formula	symmetry	method	spectral position of the reflectivity minimum [nm]	dip reflectivity R_dip [%]
As₂Ru₂Sr	I4/mmm	r²SCAN	610	41
BC₂Ta₃	I4/mmm	r²SCAN	650	34
AlMgZn₂	Cmcm	r²SCAN	740	69
Al₆PdY	P4/mmm	r²SCAN	490	58
CuRu₅Y₆	Cmmm	r²SCAN	420	38
CaLaPtSi₃	Fmmm	r²SCAN	720	43
B₃Ir₇Y₂	P6/mmm	r²SCAN	490	50
CuMoPt₂	P4/mmm	r²SCAN	570	58
Cu₂IrMg₄	R3̄m	r²SCAN	670	55
InZn₃Zr₁₂	P4/mmm	r²SCAN	430	49
Cu₂SiSr	R3̄m	r²SCAN	460	29
O₇Rh₂Sr₃	I4/mmm	r²SCAN	740	19